* reaction SiH3N(CH3)2* → N(CH3)2* + SiH3* on Ni-terminated δ-Ni2Si(100) (axes b < a < c) precovered with 2.9 CH2CHCH2 per nm², supercell area of 1.05 nm²: RPBE//rev-vdW-DF2 (remark: the barrier may be too high, as the path starts above the reactants' lowest state; the layer rearranges into a higher form than its reference, and a lower one may exist) energy of the transition state relative to the gas-phase reactant 1.65 eV, energy of the transition state less that on the clean surface, both relative to the gas 1.74 eV
* reaction Al(iPr-amd)* → Al* + iPr-amd* on Al/Cu-terminated θ-CuAl2(101), iPr-amd: N,N'-diisopropylacetamidinate: r²SCAN+rVV10//rev-vdW-DF2 (remark: the same calculation in rev-vdW-DF2 missed its lab check; the saddle has no imaginary mode on a rigid slab; the surface itself rearranges) activation barrier from the adsorbed reactant 0.71 eV
* Cl-terminated Si(100)-(2×1) with 6.8 Cl per nm² replaced by F, one impact of a neutral 25 eV Ar atom, polar angle 0°, aim 0.1 Å from highest Si, trajectory clearing F at 1.5 Å above the top by 0.59 Å and Si at the top by 0.10 Å, T_slab = 0 K: r²SCAN molecular dynamics (remark: not checked against measurements; one trajectory, not a mean) kinetic energy of the reflected Ar 0.75 eV, share of its energy that the reflected Ar keeps 3.0 %, exit angle of the reflected Ar (from the normal) 6 degrees, scattering angle of the reflected Ar (from its incident direction) 174 degrees
* amorphous SiCN:H with a hydrogen content of 21 at.% (simulation cell Si46N32C26H28), one H2O molecule, at one cell's bottleneck, in a ring of 8 Si, 4 C and 4 N atoms, centred 1.68 Å from the nearest atom of the undisturbed glass, closest contact H to N 1.52 Å: r²SCAN+rVV10 (remark: the glass is a bond-switching model; for the intact gas, which may also react with the glass) length of the hop over the barrier 4.6 Å, largest net move of an atom of the glass in the hop over the barrier 0.3 Å, barrier of that single hop from its shallower side (at coarser settings) 0.64 eV, barrier of that single hop from its deeper side (at coarser settings) 1.19 eV
* [Ce(C4H2O4)(H2O)8]⁺ dissolved in water, capped square antiprismatic, doublet, ligand bound by 1 carboxyl O; ligand, in any protonation state: maleate: ωB97M-V/SMD//B3LYP-D4 with no outer waters Wiberg bond order from Ce to the ligand's carboxyl O 0.43, lowest Wiberg bond order from Ce to water 0.25, highest Wiberg bond order from Ce to water 0.31
* In vacancy near the pseudomorphic In0.5Ga0.5As/InP(001) interface, distance from interface 1 into In0.5Ga0.5As = 5.1 Å, 4 bonds to As: HSE06 (remark: one site in one model; the defect moves or rebonds away from this site; this method missed its lab check) isotropic In-115 hyperfine coupling of the atom with the most spin (charge state +2) 2188.2 MHz
* the gas-phase protolysis Ti(N(CH3)2)3Cp + CH3OH → Ti(N(CH3)2)2(CH3O)Cp + HN(CH3)2: ωB97X-D3(BJ) reaction entropy at 298 K and 1 bar 4.7 J/(mol K), zero-point contribution to the reaction enthalpy 2.9 kJ/mol
* fluorinated bixbyite In2O3(111) with 3.4 bridging F per nm², recoil ejection of F from the surface, F atom 0.32 Å below the topmost atom, with 3 F-In bonds to the surface, 6.236 eV recoil along the outward surface normal, 1.78 nm² cell, 0 K, single trajectory: r²SCAN molecular dynamics kinetic energy of the F along the normal (at 6.89 fs) 5.54 eV, kinetic energy of the F along the normal (at 14.51 fs) 4.15 eV, kinetic energy of the F along the normal (at 21.87 fs) 3.02 eV, kinetic energy of the F along the normal (at 32.48 fs) 1.98 eV, kinetic energy of the F along the normal (at 45.39 fs) 1.40 eV, kinetic energy of the F along the normal (at 57.8 fs) 1.12 eV
* substitutional F on the O site in amorphous In-Zn-O (In:Zn = 5:1), O site with Zn–O = 1.93 Å and In–O = 2.10, 2.14 Å before defect formation: HISS (remark: a learned potential made the glass; not checked against measurements; one site in one model) Fermi level, counted upwards from the conduction band minimum, at which the ion takes two electrons and parts into a neutral O vacancy and a distant ion (charge +1) 1.24 eV
* non-crystalline In-Zn oxide of metal composition In:Zn = 1:2, Zn atom (bonded to 5 O at 1.96 to 2.35 Å), quenched structure 4, no defects: r2SCAN (remark: such values missed their lab check; a learned potential made the glass; the sign means little, as η is near 1) quadrupole coupling C_Q of ⁶⁷Zn 15.7 MHz, field-gradient asymmetry η 0.99
* all-amorphous Al2O3-on-InGaZn4O7 stack, O atom (bonded to 2 Al at 1.79 to 1.81 Å and 1 Zn at 1.92 Å; bonded to the added Zn; 5.2 Å into the amorphous Al2O3 from the interface) at Zn on Al's site (charge -1; 5.2 Å into the amorphous Al2O3 from the interface) in a stack: HSE06 ΔSCF (remark: atoms' shifts narrowly missed their lab check; one small model of the interface) core-level O 1s binding-energy shift (relative to the same atom without the defect) -1.15 eV
* bare InP(110), C atom (bonded to 3 F and C; one of 2 alike) of intact adsorbed hexafluoroacetylacetone (enol), coverage 0.68 per nm²: PBEsol ΔSCF on r²SCAN+rVV10 geometries (remark: its lab check passed, but had no case like this; less sure, as electrons probably drifted into a level that the hole pulls down) core-level C 1s binding energy (from the vacuum level of the adsorbate-free surface, calibrated to one measured line) 296.42 eV
* CH3CH(CH3)OH* → CH3CH(CH2)OH* + H* on Ir(111) already carrying 2.9 × 10¹⁴ CH2CHCH2/cm², supercell area of 1.03 nm²: harmonic transition-state theory on rev-vdW-DF2 (remark: this method missed its lab check on clean surfaces' barriers; the layer rearranges into a higher form than its reference, and a lower one may exist; any barrier to entering the layer is left out; may be too fast, as any rise to the separated fragments isn't counted) log10 of the reaction probability per collision from the gas (300 °C, if the layer doesn't block it) -6.5
* reaction C2* → 2 C* on Al-terminated D023-ZrAl3(110): harmonic transition-state theory on RPBE//rev-vdW-DF2 log10 of the forward rate constant in s⁻¹ (200 °C) -4.8, log10 of the forward rate constant in s⁻¹ (300 °C) -1.7, log10 of the forward rate constant in s⁻¹ (400 °C) 0.5, log10 of the backward rate constant in s⁻¹ (300 °C, per site at unit coverages) 2.6
* H_i defect in amorphous In-Ga oxide, cation ratio In:Ga = 2:1, 180-atom supercell, sample 6: r²SCAN + transition-state theory (remark: a learned potential made the glass; the activation energy is too high, to judge by measurements) log10 of the diffusivity's Arrhenius prefactor in cm²/s (charge +1, 100 to 400 °C) -0.8
* bare NiAl(110) surface, ordered monolayer of the thiol C11H25NS (R-SH → RS* + ½ H2, R = 11-aminoundecyl), packing density 4.33 molecules/nm², 1 per supercell: rev-vdW-DF2 (remark: not checked against measurements) reaction energy per molecule (from the uncoated surface and the gas, negative if favourable) -2.10 eV, reaction energy per area (from the uncoated surface and the gas, negative if favourable) -9.1 eV/nm², work function of the uncoated surface 4.95 eV
* gaseous WOCl4(py), name: tetrachlorooxo(pyridine)tungsten: G0W0@ωB97X-D3(BJ)//ωB97X-D3(BJ) (remark: not checked against measurements) binding energy of occupied level 13 (counted from the highest, with levels of like energy grouped) 14.1 eV, binding energy of occupied level 14 (counted from the highest, with levels of like energy grouped) 14.3 eV, binding energy of occupied level 15 (counted from the highest, with levels of like energy grouped) 14.3 eV, binding energy of occupied level 16 (counted from the highest, with levels of like energy grouped) 14.8 eV, binding energy of occupied level 17 (counted from the highest, with levels of like energy grouped) 14.9 eV, binding energy of occupied level 18 (counted from the highest, with levels of like energy grouped) 15.5 eV
* Hacac adsorbed on Al/Ru-terminated RuAl(110), Hacac: acetylacetone (enol): optB88-vdW//rev-vdW-DF2 (remark: the same calculation in rev-vdW-DF2 missed its lab check on binding energies) harmonic free energy of adsorption at 10 Pa (200 °C) -0.24 eV, harmonic free energy of adsorption at 10 Pa (300 °C) 0.07 eV, harmonic free energy of adsorption at 10 Pa (400 °C) 0.38 eV
* non-crystalline Ga-Zn oxide of metal composition Ga:Zn = 1:1, O atom (of those within 4 Å) whose 1s level changes most at an O vacancy holding two H (charge 0): r²SCAN ΔSCF (remark: not checked against measurements; a learned potential made the glass; some sites include a lasting rearrangement of the glass) core-level O 1s binding-energy shift (relative to its element's mean in the defect-free film, mean over 8 sites) 0.05 eV, core-level O 1s binding-energy shift (relative to its element's mean in the defect-free film, lowest of 8 sites) -0.92 eV, core-level O 1s binding-energy shift (relative to its element's mean in the defect-free film, highest of 8 sites) 0.54 eV, scatter (1σ) of the core-level O 1s binding-energy shift (over 8 sites) 0.52 eV
* ScAl (Pm-3m), Ge diffusion by exchange with a vacancy, on the Al sublattice, in a pair with one Al vacancy: optB86b-vdW on r²SCAN geometries (remark: the same calculation in r2SCAN missed its lab check; the whole cell distorts, so it may depend on the cell's size; an upper bound) activation energy of diffusion at a fixed vacancy concentration 2.25 eV
* a single H adatom on bare cubic TaN(100), distorted: transition-state theory on r²SCAN+rVV10 with rev-vdW-DF2's prefactor (remark: this method missed its lab check on barriers; the program warned about an electronic state; the slab's magnetism may be an artefact; a soft, vacancy-free slab, unlike the real crystal) rate per path of hopping in the second easiest direction (25 °C) 3.9 s⁻¹, rate per path of hopping in the second easiest direction (100 °C) 1300 s⁻¹, rate per path of hopping in the second easiest direction (250 °C) 940000 s⁻¹, rate per path of hopping in the second easiest direction (400 °C) 3.7e+07 s⁻¹
* amorphous In-Ga oxide (In:Ga = 3:1), O atom (bonded to 4 In; 2.86 Å from the defect) at interstitial H (charge +1; as a hydroxyl; nearest metals In at 2.5 Å, In at 2.7 Å, In at 2.9 Å, In at 3.2 Å and In at 3.3 Å): LAK on r²SCAN geometries (remark: such values missed their lab check; a learned potential made the glass) quadrupole coupling C_Q of ¹⁷O -1.65 MHz
* the aqueous oxidation of the Ge-H bond of Ge(GeH3)(SiH3)2-H (a cluster model of SiGe) by H2O2, 3 further explicit waters, etchant at 1 mol/L, one-step oxidation: ωB97M-V/SMD//B3LYP-D4 (remark: this method missed its lab check; B3LYP-D4 and ωB97M-V disagree, so the saddle may be misplaced; probably too high, as this functional overestimates saddles with a long O-O bond; ωB97M-V's barriers for Ge and SiGe are far above those from measured etch rates) gas-phase electronic part of the Gibbs energy barrier at 25 °C 78.8 kJ/mol, continuum solvation part of the Gibbs energy barrier at 25 °C 35.3 kJ/mol, zero-point part of the Gibbs energy barrier at 25 °C -5.8 kJ/mol, thermal enthalpy part of the Gibbs energy barrier at 25 °C 1.4 kJ/mol, entropic (-TΔS) part of the Gibbs energy barrier at 25 °C 50.0 kJ/mol
* β-Si3N4(0001) with 6.0 NH2 and 6.0 NH per nm², band of the antisymmetric Si-N stretch of N bonded to Hf and three Si (mixed with the skeletal bend at Si bonded to four N; the higher in wavenumber of 2 such; 4 modes per cell) at the reacting site after the step N-Hf(NH2)(NMe2)2* + NH3 → N-Hf(NH2)2(NMe2)* + HNMe2 (earlier: Hf(NMe2)4 binds at N-H and loses NMe2 as HNMe2, then NH3 replaces the grafted group's NMe2 with NH2, releasing HNMe2), 1.5 nm² cell: PBEsol (remark: not checked against measurements; another conformer than in r2SCAN+rVV10; the product may have lower forms) infrared intensity (per cell, field normal to the surface) 130 km/mol
* hydroxylated hexagonal La2O3(0001) (10.0 OH/nm²), surface O atom (bonded to H and 2 La, and to Zr of the adsorbate; donating an H bond to O; level with the adsorbate-free surface's top heavy atom; one of 2 alike) beside the adsorbed product of the step O-H* + ZrCl4 → O-ZrCl3* + HCl, θ = 0.83 nm⁻²: r²SCAN on r²SCAN+rVV10 geometries (remark: one of several forms of this termination; the surface is metastable, as it has a lower form; the product may have lower forms) Bader charge of O (ground state) -1.35 e, range of the initial-state O 1s shifts over the like atoms (highest less lowest) 0.29 eV
* amorphous InGaZnO4 of low density (4.75 g/cm³), Zn atom (bonded to 4 O; 3.06 Å from the defect) at an O vacancy holding one H (charge +1; as H on metal; the missing O was bonded to 2 In and 1 Ga; nearest metals Ga at 1.7 Å, In at 2.2 Å, In at 2.3 Å, Ga at 3.0 Å and Zn at 3.1 Å): r2SCAN (remark: such values missed their lab check; a learned potential made the glass) quadrupole coupling C_Q of ⁶⁷Zn 26.5 MHz, field-gradient asymmetry η 0.50
* (0001) surface of LaF3, ligand transfer F* + SnCl4 → Cl* + SnFCl3, which hands Cl to a top La atom (originally bonded to 9 F), 1.33 nm² supercell: HSE06-D3(BJ)//r²SCAN+rVV10 (remark: r2SCAN+rVV10 missed its lab check on barriers; a lower path may exist) activation barrier (from the adsorbed state) 1.02 eV, transition-state energy (relative to the separated reactants) -0.30 eV, reverse barrier (from the adsorbed products) 0.88 eV, overall barrier (largest rise from any state to a later one, desorption included) 1.45 eV
* polar Pca2₁ ZrO2 containing Pr on 12.5% of cation sites together with compensating O-site vacancies on 3.12% of O sites, 0 GPa, Zr28Pr4O62 quasirandom supercell, single configuration: r²SCAN+rVV10 (remark: the polar phase is strongly distorted) volume per cation site 35.00 Å³, mean polar displacement of the anions from their fluorite sites 0.176 Å
* Nb4N3 (I4/mmm), F_i migration, resting state: F_N + kicked-out N: RPBE on rescaled r²SCAN geometries (remark: not checked against measurements; the lowest interstitial has a host atom off its site, which may take a high barrier to reach) migration barrier for diffusion in three dimensions (without zero-point energy) 2.93 eV, migration barrier for diffusion in three dimensions (with zero-point energy from r2SCAN) 2.95 eV
* amorphous In-Ga-Zn-O (In:Ga:Zn = 1:1:4), O atom (bonded to 1 In and 3 Zn; 3.73 Å from the defect) at interstitial H (charge -1; as a hydroxyl; nearest metals Zn at 2.3 Å, Zn at 2.7 Å, Zn at 2.7 Å, Ga at 2.8 Å and In at 2.8 Å): HSE06 on r²SCAN geometries (remark: such values missed their lab check; a learned potential made the glass; metals trap two of the electrons, and in HSE06 such forms are almost never as stable as charge +1; includes a lasting rearrangement of the glass) quadrupole coupling C_Q of ¹⁷O -2.96 MHz
* bare IrO2(110) surface, etch step *OH + *OH → *O + H2O(g) (H2O forming from OH and a neighbouring OH; once the site has reacted with 2 HF), 1.20 nm² supercell: r²SCAN+rVV10 (remark: not checked against measurements; the initial surface may have a lower form) activation barrier 2.71 eV
* Ti2AlC (P63/mmc), Ge diffusion by exchange with a vacancy, on the Al sublattice, in a pair with one Al vacancy: RPBE on r²SCAN geometries (remark: the same calculation in r2SCAN missed its lab check) activation energy of diffusion at a fixed vacancy concentration 0.73 eV